Formula	Space group	System	Functional	Result
monoclinic ordered Ba0.25Sr2.75Fe2O6	C2/m	-	r2SCAN	G 58 GPa; Young modulus 151 GPa
orthorhombic VCoO4	Cmcm	element: O	r2SCAN+U	E_f(V_O) at the surface 0.39 eV